* ordered SnS₀.₂₅Se₁.₇₅ (Cm), free-standing 2D crystal, 2 layers: HSE03 (remark: doubtful) conduction band minimum below the vacuum level 5.13 eV
* NaHF₂ (Pnnm), (001)-oriented surface, 5.2 Å film: SCAN conduction band minimum below the vacuum level 0.99 eV
* Sc2Ag2SnS6 (C2/m), (010) surface, 16.7 Å film: HSEsol conduction band minimum below the vacuum level 4.15 eV
* ordered Cs₀.₄Li₀.₆I (C2/m), (010)-oriented surface, 9.3 Å film: PBEsol conduction band minimum below the vacuum level 1.90 eV
* SrO₂ (Immm), (100)-oriented surface, 10.5 Å film: HLE17 conduction band minimum below the vacuum level 1.92 eV
* In₄AlP₃Sb₂ (I4̄m2), (100)-oriented surface, 8.6 Å film: BEEF-vdW conduction band minimum below the vacuum level 4.13 eV
* double perovskite Sr₂InNbO₆ (P2₁/c), (010)-oriented surface, 5.8 Å film: HISS conduction band minimum below the vacuum level 1.53 eV
* AlBN₂ (Pc), (010)-oriented surface, 11.3 Å film: LDA conduction band minimum below the vacuum level 2.39 eV
* K₂Pb₂AsSb (P3m1), (112̄0)-oriented surface, 8.8 Å film: PBEsol conduction band minimum below the vacuum level 2.27 eV
* Hf₃TiS₄Se₄ (Cm), free-standing 2D crystal, 1 layer: r2SCAN+rVV10 conduction band minimum below the vacuum level 5.47 eV
* KNaPH (P3m1), (112̄0)-oriented surface, 9.9 Å film: PBEsol conduction band minimum below the vacuum level 2.30 eV
* Sr₂SeBr₂, substitutional S on the Br site (S_Br) in a sheet, 1 in 14: HSE03 (remark: doubtful) conduction band minimum below the vacuum level 5.82 eV
* GaAl4P2As3 (I-4m2), (100) surface, 4.0 Å film: PBEsol conduction band minimum below the vacuum level 3.74 eV
* Sr2IrNiO6 (I4/m), (100) surface, 10.9 Å film: HSE06 conduction band minimum below the vacuum level 4.43 eV
* MgCd₃SSe₃ (Cm), (010)-oriented surface, 6.4 Å film: TASK conduction band minimum below the vacuum level 2.75 eV
* ScSH (P6̄m2), (112̄0)-oriented surface, 6.9 Å film: HSE06 conduction band minimum below the vacuum level 3.45 eV
* Ba₂TiS₃Se (Immm), (010)-oriented surface, 4.9 Å film: r2SCAN conduction band minimum below the vacuum level 3.24 eV
* ZnPS₃ (P1̄), free-standing 2D crystal, 1 layer: LDA conduction band minimum below the vacuum level 3.46 eV
* Ge₂AlTaO₆ (R3), free-standing 2D crystal, 1 layer: HSE06 conduction band minimum below the vacuum level 2.63 eV
* Ca₃W₂N₆, (101)-cut slab, about 8 Å thick (on the ordered crystal's own axes), with As for the outermost N: HSE06 conduction band minimum below the vacuum level 4.10 eV
* MgCd₂SSe₂ (Immm), (100)-oriented surface, 7.8 Å film: HSEsol conduction band minimum below the vacuum level 4.51 eV
* Pb₄SnSSe₄ (I4/m), (100)-oriented surface, 9.5 Å film: r2SCAN conduction band minimum below the vacuum level 3.54 eV
* Ruddlesden-Popper Sr2TiO4 (I4/mmm), (001) surface, 6.3 Å film: PBEsol conduction band minimum below the vacuum level 2.14 eV
* LiAuH₂ (R3̄m), (112̄0)-oriented surface, 11.0 Å film: LDA conduction band minimum below the vacuum level 4.25 eV
* Y₂OBr₂ (C2/m), free-standing 2D crystal, 2 layers: r2SCAN+D3(BJ) conduction band minimum below the vacuum level 4.21 eV
* RbKMgH₄ (I4mm), (100)-oriented surface, 4.1 Å film: r2SCAN+rVV10 conduction band minimum below the vacuum level 0.42 eV
* BaSr₂Fe₂O₆ (I4/mmm), (101)-oriented surface, 3.8 Å film: HSE06 (remark: not the ground state; doubtful: this k-mesh is coarse for a metal) conduction band minimum below the vacuum level 1.91 eV
* EuH₂ (Pnma), (010)-oriented surface, 7.3 Å film: mBEEF conduction band minimum below the vacuum level 1.59 eV
* KHI₂ (I4/mcm), (100)-oriented surface, 11.8 Å film: LAK conduction band minimum below the vacuum level 1.93 eV
* PdTl₂F₆ (Fm3̄m), (110)-oriented surface, 12.1 Å film: HSE06 conduction band minimum below the vacuum level 4.69 eV
* In5N2As2Sb (Cm), (010) surface, 4.0 Å film: r2SCAN conduction band minimum below the vacuum level 3.64 eV
* K₂CaBr₄ (C2/m), (100)-oriented surface, 18.3 Å film: LDA conduction band minimum below the vacuum level 2.01 eV